{"compound": "Ge2Bi2Se5", "space_group": "P-3m1", "system": "sheet, layer count 1", "method": "rSCAN", "theoretical band gap [eV]": 0.88}
{"compound": "CaRuGa2", "space_group": "R-3m", "system": "(11-20)-oriented surface, 8.4 Å slab", "method": "HSE06 hybrid DFT", "theoretical band gap [eV]": 0.00}
{"compound": "Ba6Sr5Mg", "space_group": "C2/m", "method": "HSE06 hybrid DFT", "theoretical band gap [eV]": 0.00}
{"compound": "PtPd4Ni4", "space_group": "I4/mmm", "method": "HSE06 hybrid DFT", "theoretical band gap [eV]": 0.00}
{"compound": "Sb4Se3Te3", "space_group": "Immm", "system": "(100)-oriented surface, 8.5 Å slab", "method": "r2SCAN meta-GGA", "theoretical band gap [eV]": 0.00, "experimental value": "bulk Sb2Se1.5Te1.5 (alloy): optical gap = 0.09 eV (optical properties)"}
{"compound": "Al3BAs3P", "space_group": "Cm", "method": "GGA-PBEsol", "theoretical band gap [eV]": 0.82}
{"compound": "V3Ag2", "space_group": "I4/mmm", "system": "(110) surface, 6.4 Å film", "method": "HISS", "theoretical band gap [eV]": 0.00}
{"compound": "YbPdBi", "space_group": "F-43m", "system": "(110) surface, 11.7 Å film", "method": "HSE06 hybrid DFT", "theoretical band gap [eV]": 0.00}
{"compound": "HfTiTe4", "space_group": "P2/m", "method": "optB86b-vdW", "theoretical band gap [eV]": 0.00}
{"compound": "Sc2CrH6", "space_group": "Fm-3m", "method": "HISS", "theoretical band gap [eV]": 1.80}
{"compound": "Ti3MoAl2", "space_group": "P-3m1", "system": "(10-10) surface, 11.6 Å film", "method": "HSE06 hybrid DFT", "theoretical band gap [eV]": 0.00}
{"compound": "CdHgTe2", "space_group": "Fdd2", "method": "GGA-PBEsol", "theoretical band gap [eV]": 0.00}
{"compound": "InPd4Sb3", "system": "(010) film, thickness ≈ 11 Å, indices referred to the ordered cell", "method": "r2SCAN meta-GGA", "theoretical band gap [eV]": 0.00}
{"compound": "Ti3Co2Au3", "space_group": "P-62m", "method": "HSEsol", "theoretical band gap [eV]": 0.00}
{"compound": "Cs2BaI4", "space_group": "C2/m", "system": "(010)-oriented surface, 5.1 Å slab", "method": "HSE06 hybrid DFT", "theoretical band gap [eV]": 4.95}
{"compound": "MgZn3SSe3", "space_group": "P3m1", "system": "(11-20) surface, 7.9 Å film", "method": "HSEsol", "theoretical band gap [eV]": 3.33}